Computed values

AuCs2H5 (No. 107), -2% biaxial strain in the (001) plane; HSE; strain normal to the (001) plane: 1.799 %
Ag3CuS2 (No. 88), -0.8% biaxial strain in the (001) plane; r²SCAN; strain normal to the (001) plane: 0.785 %
GdCdAsO (P4/nmm), -0.8% biaxial strain in the (001) plane; GGA-PBEsol; strain normal to the (001) plane: 0.762 %
O6SrTa2 (No. 123), +2% biaxial strain in the (001) plane; HSE; strain normal to the (001) plane: -0.961 %
CuSb3Zr2 (No. 115), -1% biaxial strain in the (001) plane; GGA-PBEsol; strain normal to the (001) plane: 0.897 %
Ba2Bi2O5 (No. 46), -3% biaxial strain in the (001) plane; HSE; strain normal to the (001) plane: 2.334 %
BaSnZrTiO6 (P4mm), -1.5% biaxial strain in the (001) plane; r²SCAN; strain normal to the (001) plane: 2.972 %
Ca4SSb2 (No. 122), +0.5% biaxial strain in the (001) plane; HSE; strain normal to the (001) plane: -0.245 %
Cr2FeGaN (No. 123), +1.2% biaxial strain in the (001) plane; GGA-PBEsol; strain normal to the (001) plane: -0.675 %
Ag3Au4Pd (No. 139), -1.2% biaxial strain in the (001) plane; r²SCAN; strain normal to the (001) plane: 1.984 %
PtPd3Ni4 (I4/mmm), +1.5% biaxial strain in the (001) plane; GGA-PBEsol; strain normal to the (001) plane: -2.067 %
Zr5Te4 (I4/m), +0.8% biaxial strain in the (001) plane; r²SCAN; strain normal to the (001) plane: -0.633 %